compound	symmetry	system	method	energy separation from the CBM up to the lowest empty d state in one-shot GW on r2SCAN [eV]
Mg5VO6	C2/m, monoclinic	start: r²SCAN	spin-polarised G0W0 from r2SCAN	1.46
GaCrO3	R-3, rhombohedral	start: r²SCAN	spin-polarised G0W0 from r2SCAN	0.00
K2Ni2TeO6	C2/m, monoclinic	start: r²SCAN	spin-polarised G0W0 from r2SCAN	1.35
ilmenite-type NiMnO3	-	start: r²SCAN	spin-polarised G0W0 from r2SCAN	0.00
CrOF	Pmmn, orthorhombic	start: r²SCAN	spin-polarised G0W0 from r2SCAN	0.00
calcite-type vanadium borate	-	start: r²SCAN	spin-polarised G0W0 from r2SCAN	0.00
MgV2O5	Cmcm	start: r²SCAN	spin-polarised G0W0 from r2SCAN	0.00
MgVO3	Cmcm, orthorhombic	start: r²SCAN	spin-polarised G0W0 from r2SCAN	0.00